Simulation summary

Formula	Space group	Case	Theory	Unpaired electrons (charge +1)	Unpaired electrons (charge 0)	Unpaired electrons (charge -1)
InSiO3	P-31m, #162	Cl at the O position (Cl_O)	r2SCAN with HSE06 band edges	0.00	1	0.00